With LAK on r2SCAN geometries, we obtain for an O atom (bonded to 2 In, 1 Ga and 1 Zn; 3.16 Å from the defect) at an O vacancy holding one H (charge -1; as H on metal; the missing O was bonded to 2 In and 1 Zn; nearest metals Zn at 1.8 Å, In at 2.3 Å, In at 2.3 Å, Ga at 3.2 Å and Ga at 3.7 Å) in a-InGaZnO4 at a low density of 4.75 g/cm³ (remark: such values missed their lab check; a learned potential made the glass; metals trap two of the electrons, and in HSE06 such forms are almost never as stable as charge +1) an oxygen-17 quadrupolar coupling C_Q of -1.77 MHz.